Calculated properties

Si (silicon), nearest-neighbor Sb_{Si}–H_{i} pair, total magnetic moment 0 μB for q = +2 and 1 μB for q = +1 by HISS (remark: one charge is never the lowest (negative U); the pair isn't bound at some charges; from an extrapolated curve; such barriers missed their lab check, and real ones can be far lower) → classical electron trapping barrier from configuration-coordinate potential energy curves, defect charge +2 before capture 0.63 eV, classical h⁺ capture barrier (CCD curve crossing, q_initial = +1) 2.24 eV
InGaZnO4 (space group P2/m), Hf on In's site next to a vacancy of O, with its cations ordered, on the In site with 6 O neighbours at a mean 2.19 Å and the O site with 1 Ga + 3 In neighbours at a mean 2.15 Å, net spin 0 μB at charge +3 and 1 μB at charge +2 by DFT-r2SCAN (remark: one charge is never the lowest (negative U); the pair isn't bound at some charges; such barriers missed their lab check, and real ones can be far lower) → classical h⁺ capture barrier (CCD curve crossing, q_initial = +2) 0.14 eV
GaN (gallium nitride), nearest-neighbor Sc_{Ga}–V_{Ga} pair, total magnetic moment 2 μB for q = +1 and 3 μB for q = 0 by HISS (remark: may be a broken-symmetry spin state; the spin is unsure; the pair isn't bound at some charges; such barriers missed their lab check, and real ones can be far lower) → classical h⁺ capture barrier (CCD curve crossing, q_initial = 0) 0.07 eV, hole capture barrier from Marcus theory (initial charge state 0) 0.08 eV
β-silicon nitride (space group P6_3/m, no. 176), C_{i}, total magnetic moment 0 μB for q = +4 and 1 μB for q = +3 by DD-r2SCAN (remark: an unsure charge correction; such barriers missed their lab check, and real ones can be far lower) → classical h⁺ capture barrier (CCD curve crossing, q_initial = +3) 0.16 eV, hole capture barrier from Marcus theory (initial charge state +3) 0.13 eV
monoclinic HfO2 (space group P21/c), interstitial H next to interstitial N, net spin 0 μB at charge 0 and 1 μB at charge -1 by DD-r2SCAN (remark: a lower electronic state was found; one charge is never the lowest (negative U); from an extrapolated curve; such barriers missed their lab check, and real ones can be far lower) → classical electron trapping barrier from configuration-coordinate potential energy curves, defect charge 0 before capture 0.16 eV, activation barrier for capture of an electron at charge 0, Marcus model 0.07 eV
AlN (aluminum nitride), Ru_{Al}, total magnetic moment 1 μB for q = +2 and 0 μB for q = +1 by DFT-r2SCAN (remark: such barriers missed their lab check, and real ones can be far lower) → classical h⁺ capture barrier (CCD curve crossing, q_initial = +1) 0.00 eV, hole capture barrier from Marcus theory (initial charge state +1) 0.00 eV
low quartz (silica), nearest-neighbor Mg_{Si}–H_{i} pair, total magnetic moment 1 μB for q = 0 and 0 μB for q = -1 by DFT-r2SCAN (remark: from an extrapolated curve; such barriers missed their lab check, and real ones can be far lower) → classical h⁺ capture barrier (CCD curve crossing, q_initial = -1) 0.18 eV
4H-SiC (space group P63mc), Be on Si's site, on the hexagonal site of Si, net spin 2 μB at charge 0 and 1 μB at charge -1 by DD-r2SCAN (remark: the spin is unsure; the carrier changes its orbital on the way; from an extrapolated curve; such barriers missed their lab check, and real ones can be far lower) → classical h⁺ capture barrier (CCD curve crossing, q_initial = -1) 0.03 eV, hole capture barrier from Marcus theory (initial charge state -1) 0.00 eV
Ge (germanium), Pt_{Ge}, total magnetic moment 1 μB for q = -1 and 0 μB for q = -2 by DD-r2SCAN (remark: the spin is unsure; the carrier changes its orbital on the way; from an extrapolated curve; such barriers missed their lab check, and real ones can be far lower) → classical h⁺ capture barrier (CCD curve crossing, q_initial = -2) 0.59 eV